Computed values

1. amorphous InGaZnO4, In atom (bonded to 5 O; 3.47 Å from the defect) at an O vacancy (charge 0; the missing O was bonded to 2 Ga and 1 Zn; nearest metals Ga at 1.1 Å, Zn at 2.1 Å, Ga at 2.8 Å, Ga at 3.0 Å and Ga at 3.2 Å): LAK on r2SCAN geometries (remark: such values missed their lab check, which had only other elements; a learned potential made the glass) C_Q(¹¹⁵In) -140 MHz